Computed values

We ran DFT (r2SCAN) on PrAs2 [P21/c] and found that its electron effective mass at 21° from the normal to the bc plane is 0.22 m_e, its electron effective mass along b is 0.48 m_e and its m_e* (2° from [10−1]) is 1.0 m_e.
We ran r²SCAN+U on F8 Mg2 Na1 Ti1 [Cmmm, no. 65] and found that its electron effective mass along b is 28 m_e and its effective electron mass in the a direction is 29 m_e.
We ran DFT (r2SCAN) on FrRbAt2O6 [Pm] and found that its electron effective mass along [001] is 0.33 m_e, its electron effective mass along b is 0.44 m_e and its effective electron mass in the a direction is 0.87 m_e.
We ran r²SCAN+U on F6 Na1 Tl2 W1 [C2/m, no. 12] and found that its effective electron mass along a* is 0.41 m_e, its electron effective mass along b is 0.52 m_e and its electron effective mass along [001] is 0.52 m_e.